Calculated properties

crystal; space group; theory; cohesive energy E_coh from ACFDT-RPA [eV per atom]
rhombohedral ZrHf₂CaN₄; R3̄m; the RPA on formation and cohesion (on r2SCAN's orbitals); 6.67
ZrBe2; P6/mmm; the RPA on formation and cohesion (on r2SCAN's orbitals); 4.31
Ti2BN; Cmcm; the RPA on formation and cohesion (on r2SCAN's orbitals); 6.22
Co2HfGe; P63/mmc; the RPA on formation and cohesion (on r2SCAN's orbitals); 5.01
hexagonal CdZr₂C; P6₃/mmc; the RPA on formation and cohesion (on r2SCAN's orbitals); 5.62
orthorhombic NiTiScSi₂; Pmmn; the RPA on formation and cohesion (on r2SCAN's orbitals); 5.05